First-principles data

MnRhPtZn (No. 216) | GGA-PBEsol | density of electronic states g(E) within roughly 0.2 eV on either side of the Fermi level 0.532 states/eV per atom | average band velocity magnitude at EF 2.563 10⁵ m/s | near-EF spin polarization 70.74 % | G_Hill 84.06 GPa | Young's modulus E in the Hill approximation 221.8 GPa | elastic stiffness c11 265.9 GPa
Sn2Ge5Si (No. 160) | HSE | density of electronic states g(E) within roughly 0.2 eV on either side of the Fermi level 0.073 states/eV per atom
Ni3InSn2 (No. 191), +1.5% (0001) biaxial strain | LDA | density of electronic states g(E) within roughly 0.2 eV on either side of the Fermi level 0.371 states/eV per atom
CrZnSn2O6 (R3) | LDA | density of electronic states g(E) within roughly 0.2 eV on either side of the Fermi level 0.252 states/eV per atom | near-EF spin polarization 19.09 % | largest local magnetic moment (spin contribution) 3.159 Bohr magnetons